Calculated properties

## beta-Ga$_{2}$O$_{3}$, Te atom occupying an O lattice site, on O bonded to 3 Ga at 1.91 Å on average, magnetization 0 μB per cell at charge +6 and 1 μB per cell at charge +5, not the lowest-energy form at charge +6
HISS results
remark: it has rearranged away from the named sites; the same atoms are lower as another defect; one charge is never the lowest (negative U); an unsure charge correction; such values missed their lab check
E$_{em}$ for electron capture at q = +6 (vertical, if radiative): 1.30 eV
vertical electron photoionization energy of the defect in charge state +5: 5.31 eV

## zinc-blende GaP, Tc atom occupying a Ga lattice site, μ$_{tot}$(q = +1) = 1 μB, μ$_{tot}$(q = 0) = 0 μB
DFT-HSE06 results
remark: such energies were too low in their lab check
E$_{em}$ for electron capture at q = +1 (vertical, if radiative): 1.93 eV
vertical electron photoionization energy of the defect in charge state 0: 2.11 eV
vertical PL energy, valence band hole captured by the defect at q = 0: 0.15 eV
vertical optical ionization energy, hole to the valence band, initial charge state +1: 0.33 eV

## monoclinic HfO2 (space group P21/c), La on Hf's site next to interstitial H, net spin 1 μB at charge -1 and 0 μB at charge -2, in a metastable form at charge -1
DFT-r2SCAN results
remark: one charge is never the lowest (negative U); such energies were too low in their lab check
E$_{em}$ for electron capture at q = -1 (vertical, if radiative): 0.82 eV
vertical electron photoionization energy of the defect in charge state -2: 4.15 eV

## beta-Si$_{3}$N$_{4}$, Os atom occupying a Si lattice site, μ$_{tot}$(q = +1) = 1 μB, μ$_{tot}$(q = 0) = 0 μB
HISS results
remark: such values missed their lab check
E$_{em}$ for electron capture at q = +1 (vertical, if radiative): 4.04 eV
vertical electron photoionization energy of the defect in charge state 0: 5.50 eV
vertical PL energy, valence band hole captured by the defect at q = 0: 1.13 eV
vertical optical ionization energy, hole to the valence band, initial charge state +1: 2.59 eV

## ordered Hf$_{0.5}$Zr$_{0.5}$O$_{2}$ (space group Pc), W atom occupying a Hf lattice site, μ$_{tot}$(q = +1) = 1 μB, μ$_{tot}$(q = 0) = 2 μB
DD-r2SCAN results
remark: the host also self-traps holes; such values missed their lab check
vertical PL energy, valence band hole captured by the defect at q = 0: 2.72 eV
vertical optical ionization energy, hole to the valence band, initial charge state +1: 4.67 eV

## diamond cubic Si (space group Fd-3m), substitutional Nb, μ$_{tot}$(q = 0) = 1 μB, μ$_{tot}$(q = -1) = 2 μB
HISS results
remark: such values missed their lab check
E$_{em}$ for electron capture at q = 0 (vertical, if radiative): 0.53 eV
vertical electron photoionization energy of the defect in charge state -1: 0.60 eV
vertical PL energy, valence band hole captured by the defect at q = -1: 0.82 eV
vertical optical ionization energy, hole to the valence band, initial charge state 0: 0.88 eV

## 4H-SiC (space group P6$_{3}$mc), defect pair of a C monovacancy and a Ti atom occupying a Si lattice site, hexagonal C site plus cubic (k) Si site, M(q = -1) = 1 μ_B, M(q = -2) = 0 μ_B
DD-r2SCAN results
remark: such values missed their lab check
E$_{em}$ for electron capture at q = -1 (vertical, if radiative): 0.46 eV
vertical electron photoionization energy of the defect in charge state -2: 1.34 eV
vertical PL energy, valence band hole captured by the defect at q = -2: 2.16 eV
vertical optical ionization energy, hole to the valence band, initial charge state -1: 3.04 eV

## cubic GaAs, P atom occupying a Ga lattice site, μ$_{tot}$(q = +2) = 0 μB, μ$_{tot}$(q = +1) = 1 μB
DD-r2SCAN results
remark: such values missed their lab check
E$_{em}$ for electron capture at q = +2 (vertical, if radiative): 0.50 eV
vertical electron photoionization energy of the defect in charge state +1: 0.90 eV
vertical PL energy, valence band hole captured by the defect at q = +1: 0.45 eV
vertical optical ionization energy, hole to the valence band, initial charge state +2: 0.85 eV

## low quartz (SiO$_{2}$), defect pair of an O monovacancy and a B atom occupying a Si lattice site, total magnetic moment 0 μB for q = +1 and 1 μB for q = 0, metastable configuration at q = +1
DFT-HSE06 results
remark: such energies were too low in their lab check
E$_{em}$ for electron capture at q = +1 (vertical, if radiative): 1.31 eV
vertical electron photoionization energy of the defect in charge state 0: 6.38 eV
vertical PL energy, valence band hole captured by the defect at q = 0: 1.44 eV
vertical optical ionization energy, hole to the valence band, initial charge state +1: 6.51 eV

## monoclinic ZrO2 (space group P21/c), Hg on Zr's site, net spin 1 μB at charge +1 and 0 μB at charge 0, in a metastable form at charge +1
DD-r2SCAN results
remark: such values missed their lab check
E$_{em}$ for electron capture at q = +1 (vertical, if radiative): 3.71 eV
vertical electron photoionization energy of the defect in charge state 0: 5.62 eV

## indium gallium zinc oxide InGaZnO$_{4}$ (space group P2/m), zinc–oxygen divacancy, ordered-cation model, O site with local environment Ga×2, Zn×2, mean 1.99 Å, N↑ − N↓ equivalent to 1 μB at q = +1 and 0 μB at q = 0
DD-r2SCAN results
remark: one charge is never the lowest (negative U); such values missed their lab check
E$_{em}$ for electron capture at q = +1 (vertical, if radiative): 1.66 eV
vertical electron photoionization energy of the defect in charge state 0: 3.88 eV
vertical PL energy, valence band hole captured by the defect at q = 0: 0.20 eV
vertical optical ionization energy, hole to the valence band, initial charge state +1: 2.42 eV

## cubic In$_{2}$O$_{3}$, P atom occupying an O lattice site, μ$_{tot}$(q = +2) = 1 μB, μ$_{tot}$(q = +1) = 0 μB
DFT-r2SCAN results
remark: it has rearranged away from the named sites; one charge is never the lowest (negative U); the host also self-traps holes; such energies were too low in their lab check
vertical PL energy, valence band hole captured by the defect at q = +1: 0.22 eV
vertical optical ionization energy, hole to the valence band, initial charge state +2: 1.66 eV

## 2H-AlN, Zr atom occupying an Al lattice site, μ$_{tot}$(q = +1) = 0 μB, μ$_{tot}$(q = 0) = 1 μB
HISS results
remark: such values missed their lab check
E$_{em}$ for electron capture at q = +1 (vertical, if radiative): 0.72 eV
vertical electron photoionization energy of the defect in charge state 0: 2.44 eV
vertical PL energy, valence band hole captured by the defect at q = 0: 4.18 eV
vertical optical ionization energy, hole to the valence band, initial charge state +1: 5.90 eV

## alpha-Al$_{2}$O$_{3}$ (space group R-3c), Rh interstitial, total magnetic moment 0 μB for q = +3 and 1 μB for q = +2, metastable configuration at q = +3
DD-r2SCAN results
remark: such values missed their lab check
E$_{em}$ for electron capture at q = +3 (vertical, if radiative): 4.21 eV
vertical electron photoionization energy of the defect in charge state +2: 7.73 eV
vertical PL energy, valence band hole captured by the defect at q = +2: 2.42 eV
vertical optical ionization energy, hole to the valence band, initial charge state +3: 5.94 eV

## diamond-cubic Ge (space group Fd-3m), Bi-vacancy complex, μ$_{tot}$(q = -2) = 1 μB, μ$_{tot}$(q = -3) = 0 μB
DD-r2SCAN results
remark: depends on the cell's size; such values missed their lab check
E$_{em}$ for electron capture at q = -2 (vertical, if radiative): 0.11 eV
vertical electron photoionization energy of the defect in charge state -3: 0.18 eV
vertical PL energy, valence band hole captured by the defect at q = -3: 0.52 eV
vertical optical ionization energy, hole to the valence band, initial charge state -2: 0.60 eV

## wurtzite GaN (space group P63mc), Pt on Ga's site, net spin 2 μB at charge +1 and 3 μB at charge 0
HISS results
remark: such values missed their lab check
E$_{em}$ for electron capture at q = +1 (vertical, if radiative): 2.23 eV
vertical electron photoionization energy of the defect in charge state 0: 3.47 eV
vertical PL energy, valence band hole captured by the defect at q = 0: 0.59 eV
vertical optical ionization energy, hole to the valence band, initial charge state +1: 1.82 eV

## A-type La$_{2}$O$_{3}$, Zn atom occupying a La lattice site, μ$_{tot}$(q = -1) = 0 μB, μ$_{tot}$(q = -2) = 1 μB
DD-r2SCAN results
remark: one charge is never the lowest (negative U); the host also self-traps holes; such values missed their lab check
vertical PL energy, valence band hole captured by the defect at q = -2: 3.77 eV